crystal, symmetry, method, result, measured
triclinic CaGe₂O₅, -, r²SCAN+rVV10, density 4.90 g/cm³; energy above the convex hull of competing phases 7 meV/atom; cohesive energy Ec 5.42 eV/atom, CaGe2O5 (phase not stated): density = 4.86 g/cm³
U2Tc, Cmmm, r2SCAN meta-GGA, density 16.93 g/cm³; energy above the convex hull of competing phases 141 meV/atom; cohesive energy Ec 5.70 eV/atom; density of states at the Fermi level 1.54 per eV per atom, -
Be4Te3Se, P-4m2, r2SCAN meta-GGA, density 4.87 g/cm³; energy above the convex hull of competing phases 28 meV/atom; cohesive energy Ec 3.62 eV/atom, -
Al₂WO₆, P4₂/mnm, r2SCAN meta-GGA, density 6.40 g/cm³; energy above the convex hull of competing phases 13 meV/atom; cohesive energy Ec 6.43 eV/atom, -
Cu₃Nb₇O₁₉, P6₃/m, r²SCAN+rVV10, density 5.63 g/cm³; energy above the convex hull of competing phases 33 meV/atom; cohesive energy Ec 6.46 eV/atom, -
Ca₅Ga₃, I4/mcm, r2SCAN meta-GGA, density 2.92 g/cm³; energy above the convex hull of competing phases 6 meV/atom; cohesive energy Ec 2.80 eV/atom; density of states at the Fermi level 0.54 per eV per atom, -
MgSbF5, P21/c, r²SCAN+rVV10, density 4.27 g/cm³; energy above the convex hull of competing phases 38 meV/atom; cohesive energy Ec 4.35 eV/atom, -
La8RhIr4, R-3m, r2SCAN meta-GGA, density 8.04 g/cm³; energy above the convex hull of competing phases 25 meV/atom; cohesive energy Ec 5.72 eV/atom; density of states at the Fermi level 0.71 per eV per atom, -
AgCdInPo₃, Cm, r²SCAN+rVV10, density 7.19 g/cm³; energy above the convex hull of competing phases 49 meV/atom; cohesive energy Ec 2.59 eV/atom; density of states at the Fermi level 0.01 per eV per atom, -
N3H, Cc, r²SCAN+rVV10, density 1.56 g/cm³; energy above the convex hull of competing phases 549 meV/atom; cohesive energy Ec 3.79 eV/atom, -
MoCrAl₂B₂, Amm2, r2SCAN meta-GGA, density 5.69 g/cm³; energy above the convex hull of competing phases 31 meV/atom; cohesive energy Ec 5.15 eV/atom; density of states at the Fermi level 0.24 per eV per atom, -
Zr₄TlC₃, P6₃/mmc, r2SCAN meta-GGA, density 7.94 g/cm³; energy above the convex hull of competing phases 1 meV/atom; cohesive energy Ec 6.86 eV/atom; density of states at the Fermi level 0.23 per eV per atom, -
SrAl2As2O7, R32, r2SCAN meta-GGA, density 3.63 g/cm³; energy above the convex hull of competing phases 1 meV/atom; cohesive energy Ec 5.41 eV/atom, -
NaBa3Ru2O9, P63/mmc, r2SCAN meta-GGA, density 6.01 g/cm³; energy above the convex hull of competing phases -11 meV/atom; cohesive energy Ec 5.14 eV/atom; density of states at the Fermi level 0.31 per eV per atom, -
Li₁₁TiP₅, Cm, r2SCAN meta-GGA, density 1.78 g/cm³; energy above the convex hull of competing phases 19 meV/atom; cohesive energy Ec 3.12 eV/atom, -
MgZn4S5, Cmc21, r2SCAN meta-GGA, density 3.67 g/cm³; energy above the convex hull of competing phases 13 meV/atom; cohesive energy Ec 3.35 eV/atom, -